Calculated properties

## MoO3-II (space group P21/m), -0.8% uniaxial strain along [010]
rVV10 results
longest center-to-vertex distance in the Mo coordination polyhedron: 1.951 angstrom
mean lateral strain ε_lat: 0.418 %

## WMo2N3 (space group Cmc21), +0.75% biaxial strain in the (001) plane
r²SCAN results
longest center-to-vertex distance in the Mo coordination polyhedron: 2.207 angstrom
out-of-plane strain ε⊥ for the (001) orientation: -0.448 %

## AlPtMo3Nb3 (space group Pmm2), -3% uniaxial strain along [100]
GGA-PBEsol results
longest center-to-vertex distance in the Mo coordination polyhedron: 3.117 angstrom
mean lateral strain ε_lat: 0.780 %

## ordered W0.5Mo0.5O3 (space group Imma), +1.5% uniaxial strain along [010]
r²SCAN results
longest center-to-vertex distance in the Mo coordination polyhedron: 1.921 angstrom
mean lateral strain ε_lat: -0.331 %

## Mo4Ti3ZrSi8 (space group C2), -0.75% uniaxial strain along [100]
GGA-PBEsol results
longest center-to-vertex distance in the Mo coordination polyhedron: 2.977 angstrom
mean lateral strain ε_lat: 0.276 %

## WMo7Ir5Pt3 (space group Pm), -1% uniaxial strain along [001]
GGA-PBEsol results
longest center-to-vertex distance in the Mo coordination polyhedron: 2.861 angstrom
mean lateral strain ε_lat: 0.273 %

## ReMo2 (space group Fmmm)
GGA-PBEsol results
longest center-to-vertex distance in the Mo coordination polyhedron: 2.707 angstrom

## CoMoTi (space group Ima2)
GGA-PBEsol results
longest center-to-vertex distance in the Mo coordination polyhedron: 3.126 angstrom

## Mo6Ti (space group Fmmm), -1.6% biaxial strain in the (010) plane
GGA-PBEsol results
longest center-to-vertex distance in the Mo coordination polyhedron: 2.737 angstrom
out-of-plane strain ε⊥ for the (010) orientation: 1.491 %

## MoNbGe2Si2 (space group Pm), -1.5% biaxial strain in the (001) plane
r²SCAN results
longest center-to-vertex distance in the Mo coordination polyhedron: 2.780 angstrom
out-of-plane strain ε⊥ for the (001) orientation: 0.686 %

## ordered W0.5Mo0.5Se2 (space group Pmmn), -0.5% uniaxial strain along [010]
PBE+D3(BJ) results
longest center-to-vertex distance in the Mo coordination polyhedron: 2.532 angstrom
mean lateral strain ε_lat: 0.029 %

## MoAsI (space group Pnma), at 6 GPa
PBE+D3(BJ) results
longest center-to-vertex distance in the Mo coordination polyhedron: 2.874 angstrom
change in cell volume: -7.911 %